Computed values

Mo₁.₅Cr₁.₅Ge (space group Pm3̄n, no. 223), configurationally random alloy / r²SCAN / mixing energy: 41.2 meV/atom / interaction parameter: 0.220 eV per shared site / net spin moment: 0.00 μB/atom / density: 8.75 g/cm³ / volume above Vegard's law: 0.8 %
tetragonal GeO₂(110) surface, top layer O, then Ge₂O₂, from the bulk band edges / HSE / electron affinity: 5.65 eV
beta-SrCN₂, Li_Sr center / r2SCAN with HSE06 band edges (remark: further charges may be stable) / zero phonon line (electron capture at charge 0): 3.10 eV / relaxation energy (electron capture at charge 0): 0.82 eV / mean phonon energy (electron capture at charge 0): 54 meV / lower bound on the Huang Rhys factor (electron capture at charge 0): 15.4 / classical barrier to nonradiative capture (electron capture at charge 0): 1.58 eV / emission peak if radiative (electron capture at charge 0): 2.28 eV
orthorhombic Ag₂PdO₂(013) surface (space group Immm, no. 71), top layer O, then Ag, from the bulk band edges / HSE / electron affinity: 4.97 eV
AlAs, V_As-O_As / HSE (remark: the host may rearrange around O_As–v_As(+1); O_As–v_As can rearrange into a lower defect) / binding energy (positive if they attract) (O_As(+1) + v_As(0) → O_As–v_As(+1)): 0.94 eV
Sn4P3 (space group R-3m), (0001) surface, ending in Sn over P / r²SCAN / surface energy: 0.33 J/m2
WC-type NbN, dilute In impurity / r²SCAN (remark: it replaces Nb; with a chemical potential of -1.63 eV for the replaced atom) / heat of solution from its element: 3.56 eV
CdS₀.₁Te₀.₉ (space group P6₃mc, no. 186), configurationally random alloy / r2SCAN+rVV10 / mean nearest neighbour distances (Cd–S): 2.58 Å / mean nearest neighbour distances (Cd–Te): 2.82 Å